Simulation summary

r2SCAN meta-GGA gives MoMnIr6 (space group P-6m2) a formation energy of -0.3 eV per atom. r2SCAN+U predicts that Y2FeMoO6 (space group P2_1/c) has a formation energy of -2.9 eV per atom. r2SCAN+U predicts that Pb2Mo2O(P2O7)2 (space group P-1) has a formation energy of -2.1 eV per atom. r2SCAN meta-GGA gives Ti4RuGe (space group F-43m) a formation energy of -0.4 eV per atom. r2SCAN+rVV10 gives Cu3Nb2N3S (space group Amm2) a formation energy of -0.5 eV per atom. r2SCAN meta-GGA predicts that TiV3Co2AlB12 (space group Imm2) has a formation energy of -0.6 eV per atom. r2SCAN meta-GGA predicts that Sr2ZnI6 (space group P-1) has a formation energy of -1.5 eV per atom. r2SCAN+rVV10 gives Mg3SnP2Se2 (space group Pmc2_1) a formation energy of -0.9 eV per atom.